First-principles data

With DFT-LDA, we obtain for Pb6STeSe4 in Cm (remark: doubtful: it includes the strain energy of another functional's geometry) an energy of mixing from Pb6STe5 and Pb6SSe5 in the C2/m structure of 3.751 meV/atom.
With HSE, we obtain for monoclinic Pb6STe2Se3 in C2/m, No. 12 an energy of mixing from Pb6STe5 and Pb6SSe5 in the C2/m structure of 3.155 meV/atom.